DFT results

Within r2SCAN+rVV10, a surface Mo atom (bonded to O and 10 Mo, and to O of the adsorbate; 1.1 Å below the adsorbate-free surface's top heavy atom) beside intact adsorbed EtCOOH on Mo(110), with half a layer of O in threefold hollows (2×1) (coverage 0.89 per nm²) is found to have a Mo-O bond distance of 2.11 Å, a shortest Mo-Mo bond distance of 2.62 Å, an upper end of the Mo–Mo bond-length range of 3.17 Å and a substrate–adsorbate bond distance d(Mo–O) of 2.18 Å.